- IrSb2 (P2_1/c), temperature: 300, mass of: Ir, mass: 95.8: Boltzmann equation in r2SCAN, with Ir's mass set to 95.8 off-diagonal share of the phonon thermal conductivity at 300 K from r2SCAN Boltzmann transport with one atomic species assigned a different mass 0.49 %, Γ_4ph/Γ_total of heat-carrying phonons at 300 K (r2SCAN, BTE, mass of one element changed) 3.8 %, Λ_50 at 300 K (phonon BTE, r2SCAN, mass of one element changed) 106.4 nm, lattice thermal conductivity along the a axis at 300 K from the Boltzmann transport equation in r2SCAN with the atomic mass of one element changed 20.43 W m-1 K-1, κ_L along b at 300 K (r2SCAN, phonon BTE, modified mass for one element) 22.79 W m-1 K-1, phonon thermal conductivity in the c direction at 300 K from the BTE with r2SCAN force constants and one element assigned a different mass 22.41 W m-1 K-1
- CdTbKTe3 (Cmcm): hybrid DFT (HSE06) (remark: 4f levels left out) calculated band-gap energy 2.1 eV
- SmBa2SbO6 (Fm-3m), (111) slab: DFT (r2SCAN) surface formation energy 1.5 J/m2
- Ag4MgSc3 (P4/mmm): DFT (PBEsol) formation enthalpy -0.3 eV/atom
- InS (P6_3/mmc): DD-r2SCANH with spin-orbit coupling bandgap difference (lowest direct − fundamental, DD-r2SCANH) 0.00 eV
- In7Ca (Fm-3m): DFT (PBEsol) logarithmic average phonon frequency ω_log 7.0 meV, clean-limit London penetration depth 36 nm, coherence length ξ of the defect-free superconductor 221 nm, spread of SC gap Δ(k) over the FS 24 %, λ × mean-squared phonon energy 68 meV²
- Au5Ir2Ba12 (C2/m): DFT (r2SCAN) magnetization M 0.0 μB/atom
- Ti2PTe2 (R-3m): optB86b-vdW formation enthalpy -0.9 eV/atom
- W2NiLi2O8 (P-1): r2SCAN+U ρ_calc 7.04 g/cc, energy relative to competing phases -9 meV atom⁻¹
- Ta4SrO11 (P6_322), (11-20) slab: DFT (r2SCAN) surface formation energy 1.2 J/m2
- thortveitite-type Sc2Ge2O7 (C2/m), (110) surface: r2SCAN+rVV10 ionization energy 7.7 eV
- In3Cu3O8 (P2_1/c): r2SCAN+rVV10 modulus of rigidity (G) 56 GPa, modulus of elasticity in tension 149 GPa
- Hf6ON (R-3), temperature: 300, grain: 20, mass of: O, mass: 64.0: Boltzmann equation in r2SCAN, with O's mass set to 64 average phonon linewidth-to-frequency ratio at 300 K from the r2SCAN Boltzmann transport equation with the mass of one element modified 0.41 %, off-diagonal share of the phonon thermal conductivity at 300 K from r2SCAN Boltzmann transport with one atomic species assigned a different mass 0.54 %, Γ_4ph/Γ_total of heat-carrying phonons at 300 K (r2SCAN, BTE, mass of one element changed) 4.0 %, Λ_50 at 300 K (phonon BTE, r2SCAN, mass of one element changed) 38.7 nm
- TiO2-II (Pbcn): r2SCANh ε_inf 6.18, lowest optical phonon frequency at Γ 150 1/cm, highest optical phonon frequency for q → 0 including the nonanalytic term 874 1/cm; vs experimental value: TiO2 (rutile, P42/mnm): electronic permittivity = 7.37 (weighted mean over directions)
- Pt4SeS3 (P-4m2): DFT (r2SCAN) ρ_calc 10.24 g/cc, energy relative to competing phases 14 meV atom⁻¹, crystal binding energy relative to isolated atoms 4.76 eV/atom
- HgMg2S3 (Cmc2_1): DD-r2SCANH with spin-orbit coupling calculated band-gap energy 3.7 eV
- Be2Co3Tm (P6/mmm): DFT (r2SCAN) B_0 137 GPa
- Heusler GaTiCo2: DFT (r2SCAN) maximum local moment m_max 1.17 μ_B, net magnetization 0.00 T, abs((N_↑ − N_↓)/(N_↑ + N_↓)) at E_F 0.00 %, FM stabilisation energy against the most favourable competing order -41 meV per magnetic atom; vs experimental value: saturation moment per atom = 0.2 μB (L2_1)
- TaSbO4 (P-1): DFT (r2SCAN) magnetization M 0.0 μB/atom
- MnCa2As2 (Ibam): hybrid DFT (HSE06) calculated E_g (direct) 1.92 eV, calculated fundamental gap including spin–orbit effects 1.84 eV
- Mg2RuGe (Fm-3m): r2SCAN+rVV10 magnetization M 0.0 μB/atom
- Cd3Ni2La2 (Cmmm): DFT (r2SCAN) ρ_calc 7.67 g/cc, energy relative to competing phases 87 meV atom⁻¹, crystal binding energy relative to isolated atoms 3.18 eV/atom, total density of states (TDOS) at E_F 0.59 per eV per atom
- BaBiO4B (Pnma): hybrid DFT (HSE06) calculated E_g (direct) 5.11 eV
- In2Zn5S8 (I-4m2): DFT (r2SCAN) lattice contribution to the thermal conductivity along a at 300 K (Boltzmann transport, r2SCAN functional) 9.69 W m-1 K-1, r2SCAN lattice thermal conductivity κ_L in the b direction at 300 K from the phonon Boltzmann equation 9.69 W m-1 K-1, c-axis lattice thermal conductivity at 300 K from the Boltzmann transport equation with r2SCAN 10.41 W m-1 K-1, cutoff MFP giving half of the total lattice thermal conductivity at 300 K by the BTE with the r2SCAN meta-GGA 153.0 nm, isotope-pure κ_ph at T = 300 K, averaged over directions (BTE, r2SCAN) 10.13 W m-1 K-1, 4-phonon to total scattering rate ratio for heat-carrying modes (phonon BTE, r2SCAN, 300 K) 10.1 %